First-principles data

When the gas-phase reaction NbBr5 + HCl → NbBr4Cl + HBr is calculated with PBE0-D3(BJ)//ωB97X-D3(BJ) (remark: the same calculation in ωB97M-V missed its lab check on transition metals' reaction enthalpies), the ΔH_rxn at 298 K is 1.7 kJ/mol.
We ran ωB97M-V//PBE0-D3(BJ) on the gas-phase reaction NbF5 + H2 → NbHF4 + HF (remark: not checked against measurements) and found that its enthalpy of reaction at 298 K is 151.6 kJ/mol, its G(products) − G(reactants) at 298 K and 1 bar is 142 kJ/mol, its G(products) − G(reactants) at 500 K and 1 bar is 135 kJ/mol and its G(products) − G(reactants) at 700 K and 1 bar is 129 kJ/mol.
We ran ωB97M-V//PBE0-D3(BJ) on the gas-phase reaction SiHMe(OEt)2 + NH3 → SiMe(NH2)(OEt)2 + H2 and found that its enthalpy of reaction at 298 K is -62.6 kJ/mol, its G(products) − G(reactants) at 298 K and 1 bar is -53 kJ/mol, its G(products) − G(reactants) at 500 K and 1 bar is -48 kJ/mol and its G(products) − G(reactants) at 700 K and 1 bar is -44 kJ/mol.
When the insertion channel of the gas-phase SiCl2 + WO2Cl2 reaction leading to WO2(SiCl3)Cl is calculated with PW6B95-D3(BJ)//ωB97X-D3(BJ) (remark: the same calculation in ωB97M-V missed its lab check on transition metals' reaction enthalpies), the ΔH_rxn at 298 K is -108.2 kJ/mol.
We ran RPBE//PBE0-D3(BJ) on the gas-phase reaction CH3C(CH2)OH → CH2C(CH2)OH + H (remark: not checked against measurements) and found that its enthalpy of reaction at 298 K is 348.4 kJ/mol.
We ran PW6B95-D3(BJ)//ωB97X-D3(BJ) on the formation of PtH(CH3)2(NH2)(CO)2 from Pt(CH3)2(CO)2 and NH3 by gas-phase oxidative addition (remark: the same calculation in ωB97M-V missed its lab check on transition metals' reaction enthalpies) and found that its ΔH_rxn at 298 K is 172.7 kJ/mol.
When the gas-phase reaction ZrF4 + NH3 → ZrF3(NH2) + HF is calculated with PBE0-D3(BJ) (remark: not checked against measurements), the enthalpy of reaction at 298 K is 108.0 kJ/mol and the reaction entropy at a temperature of 298 K and a pressure of 1 bar is 32 J/(mol K).
When the gas-phase reaction B(OEt)3 + HF → BF(OEt)2 + EtOH is calculated with ωB97M(2)//PBE0-D3(BJ) (remark: not checked against measurements), the enthalpy of reaction at 298 K is -9.7 kJ/mol.
When the gas-phase reaction Ru(cymene)(chd) → Ru(cyclo[C(CH3)CHCHC(CHCH3)CHCH])(chd) + CH3 (chd: 1,3-cyclohexadiene, cymene: p-cymene) is calculated with r2SCAN-D4//PBE0-D3(BJ) (remark: not checked against measurements), the enthalpy of reaction at 298 K is 285.6 kJ/mol.
We ran r2SCAN-D4//PBE0-D3(BJ) on the gas-phase reaction PEt3 + HF → PEt2F + C2H6 and found that its enthalpy of reaction at 298 K is -66.7 kJ/mol.
When WCl6 + AlH(CH3)2 → WHCl5 + Al(CH3)2Cl (gas-phase ligand exchange) is calculated with PW6B95-D3(BJ)//ωB97X-D3(BJ) (remark: not checked against measurements), the ΔH_rxn at 298 K is -85.3 kJ/mol.
When the gas-phase reaction SiBr4 + H2S → SiBr3(SH) + HBr is calculated with CCSD(T)//PBE0-D3(BJ) (remark: not checked against measurements), the enthalpy of reaction at 298 K is 25.7 kJ/mol.